According to PBEsol on HSE06 geometries, the germanium–nitrogen complex (Ge_In–N_O) in bixbyite In2O3 (Ia-3) (charge +1, spin 1/2, on the In site with 6 O at a mean 2.18 Å, about C1 symmetry, nucleus: In with 6 O at 2.12 to 2.29 Å, 4.06 Å from the atom with the most spin) (remark: this charge is never the stable one; the isotropic part lacks core polarization) has a ¹¹⁵In isotropic hyperfine constant of -12.9 MHz and an axial hyperfine parameter b for indium-115 (with A∥ = a + 2b) of 0.16 MHz.

At the RPBE at r2SCAN's lattice level, aluminum on the zinc site in InGaZnO4 (P2/m) (Ga and Zn ordered in rows, charge +1, Cs symmetry, local vibrational mode: the highest of 2) (remark: its lab check passed, but had no case like this; may lie within the host's longitudinal optical band) shows a harmonic vibrational wavenumber of 725 cm^-1.

At the ωB97M-V//ωB97X-D3(BJ) level, gaseous InH(NEt2)⁺ (cation of: (diethylamido)hydridoindium) shows a spin degeneracy of the electronic ground state of 1.

At the DFT (PBEsol) level, the B step edge (close-packed, triangular microfacet) on the (111) face of NiSi2 (fluorite structure, unreconstructed, terrace ending in a whole Si-Ni-Si layer, one layer high, from the vicinal (221) surface with terraces 11.0 Å wide, third lowest-energy edge termination in PBEsol at midway chemical potentials, whose least coordinated atom is Si with 4 neighbours, with 1 more Si atom per period than the crystal and its terraces would have) shows an E_step(unrelaxed) − E_step(relaxed) per step period of 310 meV, an excess broken bonds over the flat terrace per repeat unit of the step edge (bond length ≤ 2.80 Å) of 3.33, a unit cell length along the step edge of 3.81 angstrom and a h_step of 3.11 angstrom.

According to B3LYP-D4/C-PCM with no outer waters, aqueous [Zn(NO3)(OH)(H2O)3] (distorted octahedral, singlet, ligand bound by 2 O; ligand, in any protonation state: nitrate) has a d_min(Zn–O_ligand) of 2.283 angstrom, a longest bond length from Zn to the ligand's O of 2.292 Å, a Zn–OH bond length of 1.924 angstrom, a shortest zinc–water bond length of 2.127 angstrom and a maximum Zn–O(water) bond length of 2.177 angstrom.

According to ωB97M-V//ωB97X-D3(BJ), gaseous S(OMe)2 (name: dimethoxosulfur) (remark: not checked against measurements) has a vertical IE of 8.75 eV, an adiabatic ionization potential of 8.14 eV, an adiabatic electron affinity EA_ad of 0.03 eV and a vertical photodetachment energy of the anion of 2.52 eV.

At the r2SCAN+rVV10//rev-vdW-DF2 level, the reaction Ir(CH3CH(CH2)CH3)F5* → Ir(CH3C(CH2)CH3)F5* + H* on Al/Ir-terminated IrAl(110) (remark: this method puts whole depositions too far uphill; a bond is so stretched that an adsorbate may be little more than its pieces) shows a ΔrE for separately adsorbed species of -0.21 eV.

According to optB88-vdW//rev-vdW-DF2, the reaction Mo(C6H6)* → Mo(cyclo[CCHCHCHCHCH])* + H* on Si-terminated tetragonal MoSi2(112) (remark: the same calculation in rev-vdW-DF2 missed its lab check) has an activation barrier relative to the adsorbed reactant of 1.93 eV.

At the CCSD(T)//ωB97X-D3(BJ) level, the gas-phase dissociation tBuF → CH3CF(CH2)CH3 + H (parent molecule: tert-butyl fluoride) (remark: not checked against measurements) shows a ΔE_diss(0 K) of 4.40 eV.

At the DD-PBE0 on HSE06 geometries level, a vacancy of As next to a vacancy of Ga in zinc-blende GaAs (F-43m) (charge +1, spin 1/2, about Cs symmetry, nucleus: Ga with 4 As at 2.44 to 2.48 Å, 2.45 Å from the atom with the most spin, mean of 2 alike) (remark: sensitive to the k-mesh) shows a spin-up minus spin-down electron count in the atom's Voronoi cell of 0.022 electrons.

At the optB88-vdW//rev-vdW-DF2 level, the reaction Ti(N(CH3)2)3Cp(g) + 8 Al(CH3)2Cl(g) + 9/2 H2(g) → Al3Ti(s) + AlCp(g) + 4 Al(CH3)Cl2(g) + 3 CH3NCH2(g) + 12 CH4(g) (remark: this method missed its lab check, putting depositions too far uphill) shows an electronic energy change of the reaction, ΔE of -1.47 eV, a free energy of reaction, ΔGr, at 200 °C and a partial pressure of 1 bar for each gas of -4.07 eV, a free energy of reaction, ΔGr, at 300 °C and a partial pressure of 1 bar for each gas of -4.69 eV and a free energy of reaction, ΔGr, at 400 °C and a partial pressure of 1 bar for each gas of -5.28 eV.

At the HSE06 hybrid DFT level, a Si DB (Si_3 back-bonded) near SiO2/Si0.75Ge0.25(001), with Si0.75Ge0.25 strained to Si (0.8 Å into the Si0.75Ge0.25 from interface 2, total charge -1, reaction: Si-H → H in one of that atom's back bonds) (remark: one path at one site in one model; a carrier stays in the bands, so the reacting atoms have another charge; this method missed its lab check) shows an energy barrier from the initial state to the transition state of 1.76 eV, an Ea,rev of 0.30 eV and a ΔE_rxn of 1.46 eV.

According to r2SCAN meta-GGA, an H that isn't a hydroxyl's at an O vacancy holding one H (charge 0; with one electron trapped on metals) in amorphous ternary oxide containing gallium and zinc in a mole ratio of 5 to 1 (remark: not checked against measurements; a learned potential made the glass; such forms are almost never the stable ones; some sites may ionize in a larger cell; some sites aren't minima in HSE06) has an isotropic ¹H hyperfine coupling (mean over the 3 sites where it's bonded to 1 Ga and 1 Zn) of 99 MHz.

At the RPBE ΔSCF on r2SCAN+rVV10 geometries level, a C atom (in C4H9S; bonded to 2 H and 2 C; one of 2 alike) of reacted BuSH (split into C4H9S (on Mo) and H (on Mo)) on O-covered Mo(110) (0.50 ML, threefold sites, 2×1) (0.89 nm⁻² coverage) (remark: its lab check passed, but had no case like this; other products may be lower; the hole is probably overscreened in this small cell) shows a C 1s core-level binding energy (CLBE, Fermi-level reference, aligned to one measured peak) of 284.76 eV.

According to r2SCAN-D4//ωB97X-D3(BJ), the reactant complex of the gas-phase oxidative addition Ir(acac)(CO) + H2O → IrH(acac)(OH)(CO) (singlet; acac: acetylacetonate) (remark: not checked against measurements) has an enthalpy change from the free reactants at 298 K of -125.3 kJ mol⁻¹.

At the harmonic transition-state theory on rev-vdW-DF2 level, the CH3C(CH)O + O → CH3C(C)O + OH reaction with all species adsorbed on Co(0001) (remark: this method missed its lab check on barriers) shows a lg(kf/s⁻¹) at 200 °C, site-normalised, unit coverages of 0.9, a lg(kf/s⁻¹) at 300 °C, site-normalised, unit coverages of 3.1, a lg(kf/s⁻¹) at 400 °C, site-normalised, unit coverages of 4.6 and a 300 °C reverse rate constant per site at unit coverages, log10(k/s⁻¹) of 6.2.

At the r2SCAN+rVV10 level, a freestanding 10-cation-layer (010) slab cleaved from bulk C2/m β-Ga2O3 (hkl in the 12.2 × 3.0 × 5.8 Å cell setting, 7 H2O/69 Å² adsorbed on each face) (remark: not checked against measurements; some molecules are loosely bound and turn easily; sensitive to the arrangement of H) shows an abs. face-to-face vacuum-level offset of 0.00 eV.

According to HSE06-D3//r2SCAN+rVV10, adsorbed MoF6 on rutile TiO2(110) after chlorination to 2.6 terminal plus 2.6 bridging Cl per nm² (molecular adsorption, coverage 0.87 nm⁻²) (remark: not checked against measurements; depends on the slab's thickness) has a binding energy to the surface (negative if bound) of -0.85 eV.

At the r2SCAN+rVV10 level, W(CO)6 on low-cristobalite SiO2(101) with OSiMe3 and OH densities of 2.4 and 2.4 per nm², respectively (molecular adsorption, coverage 0.61 nm⁻²) (remark: one of several forms of this termination) shows a closest-contact distance between adsorbate O and surface H atoms not bonded to each other of 2.65 angstrom.

According to rev-vdW-DF2 with HSE06 band edges, molybdenum at an interstitial site in zinc-blende ZnSe (atoms exchanged with reservoirs of the pure elements) (remark: a lower state may be missing; not checked against measurements) has a formation energy (EF = Eg/2) of 4.09 eV and an equilibrium charge state for a mid-gap Fermi level of 2 e.

At the r2SCAN+rVV10 level, Si2Cl6 on clean α-Al2O3(0001) (coverage 0.73 per nm², reacted: split into Si2Cl5 (on Al and O) and Cl (on Al), 2 Si-Cl bonds opened and 1 Si-Cl bond formed) (remark: not checked against measurements; other products may be lower) shows a reactive adsorption energy relative to the gas-phase molecule (negative = exothermic) of -3.24 eV.

At the RPBE//rev-vdW-DF2 level, an adsorbed CH3CH(CH3)O layer on the Si-terminated (210) surface of TiSi (lattice constants b < c < a) (lateral cell area: 0.97 nm²) (remark: not checked against measurements; the surface itself rearranges; at best metastable in rev-vdW-DF2; a forced packing, past saturation) shows an E_f/adsorbate (mean) at 7.2 per nm², gas references CH4, H2O and H2 of 3.96 eV.

At the CCSD(T)//ωB97X-D3(BJ) level, the gas-phase dissociative ionization e⁻ + Sb(vinyl)2 → Sb(vinyl)⁺ + C2H3 + 2 e⁻ (remark: not checked against measurements) shows a 0 K thermochemical limit for the reaction of 10.53 eV.

According to rev-vdW-DF2//r2SCAN+rVV10, the reaction Hf(NH3)* + NH3(g) → Hf(NH3)2* at a top Hf atom (originally bonded to 4 O and 3 Cl) on HfO2(-111) (monoclinic, chlorinated surface, 9.2 Cl/nm²) (A = 1.31 nm² per surface cell) (remark: not checked against measurements; includes the strain of a crowded layer; may include a rearrangement of the surface) has an energy change on ligand uptake of -0.80 eV.

According to optB88-vdW//rev-vdW-DF2, C6* (ring) → C6* (chain) on Ru(10-15) (chain-C6: a chain of bare carbon atoms, ring-C6: a ring of bare carbon atoms) (remark: not checked against measurements) has a ΔrE for separately adsorbed species of -1.50 eV.

At the r2SCAN+rVV10 level, the reaction Si-H + HCl → Si-Cl + H2 of one molecule with one Si-H bond in amorphous hydrogenated silicon carbide (a-SiC:H) containing 42 at.% hydrogen (Si40C44H60 model) (at one 1.48 Å bond picked as typical, with the attacked Si bonded to H at 1.48, C at 1.92, C at 1.93 and C at 2.03 Å, and the leaving H to 1 Si, in the product) (remark: the glass is a bond-switching model) shows a separation between the Si under attack and the incoming molecule's Cl of 2.11 angstrom.

At the LAK on r2SCAN geometries level, a Ga atom (neighbours O at 1.78, 1.82, 1.89 and 2.00 Å; nearest metal Ga at 2.75 Å; 2.42 Å from the defect) at an O vacancy (charge +1; the missing O was bonded to 2 Ga and 1 Zn; nearest metals Ga at 1.5 Å, Zn at 2.3 Å, Ga at 2.4 Å, Ga at 3.0 Å and Ga at 3.1 Å) in amorphous ternary oxide containing gallium and zinc in a mole ratio of 2 to 1 (remark: not checked against measurements; a learned potential made the glass; the isotropic part lacks core polarization; this form is never the stable one in HSE06) shows a ⁶⁹Ga isotropic hyperfine coupling constant of 1.9 MHz, a smallest-magnitude ⁶⁹Ga A-tensor principal value of -9.4 MHz, a ⁶⁹Ga hyperfine coupling Ayy (intermediate-magnitude principal value) of -9.6 MHz and a gallium-69 principal hyperfine parameter A of largest magnitude of 24.8 MHz.

According to LDA on r2SCAN+rVV10 geometries, a shorted capacitor of tetragonal (P4mm) PbTiO3 (001) between SrO-ended SrRuO3(001) electrodes (9 cation planes thick, ending in TiO2, cubic perovskite SrRuO3 strained to fit the film, abrupt single-domain model, polarity named as it started) (remark: not checked against measurements; the film is so thin that its interfaces distort its middle; the film lost most of its polarization as it relaxed; sensitive to spin) has a through-thickness electric field in the film (positive along P, negative against it) of -0.2 MV/cm.

At the rev-vdW-DF2 level, Br in place of one Ir atom 3.5 Å below the Si-terminated IrSi(011) surface (axes b < a < c) (remark: this method missed its lab check on pure metals; a whole plane shifted sideways, so it may depend on the slab's size; metastable, as a structure with a displaced host atom lies lower) shows an energy to replace one iridium atom with bromine, referred to gaseous HBr less half a molecule of H2 and to solid iridium of 3.79 eV.

At the optB88-vdW//rev-vdW-DF2 level, the dissociation of adsorbed Al(CH3) into adsorbed Al and CH3 on the W(110) surface (remark: this method puts whole depositions too far uphill) shows a ΔrE for separately adsorbed species of 0.06 eV.

At the ωB97M-V/C-PCM//B3LYP-D4 level, the aqueous cleavage of the Si-O bond of SiH3-OH by HF2⁻ (3 further explicit waters, etchant at 1 mol/L, associative path) (remark: this method missed its lab check; no saddle was found, so a constrained structure stands in for it) shows a free energy at 25 °C of the third activated complex (cleavage of the Si-O bond) with the separated reactants taken as zero of 35.7 kJ mol⁻¹.

At the r2SCAN meta-GGA level, ZrO2 (polar orthorhombic, Pca2_1) co-doped with La on 6.25% and Ge on 3.12% of cation sites, with charge-compensating vacancies on 1.56% of the O sublattice (stress-free, one Zr29La2GeO63 SQS, monodomain, 1 = long axis, 3 = polarization direction with fluorite as the nonpolar reference) (remark: not checked against measurements) shows a piezoelectric stress constant e33 of -0.98 C m⁻², a piezoelectric stress constant e31 of -1.25 C m⁻², a piezoelectric stress constant e32 of -1.41 C m⁻², a piezoelectric stress constant e15 of 0.21 C m⁻² and a piezoelectric stress constant e24 of 0.60 C m⁻².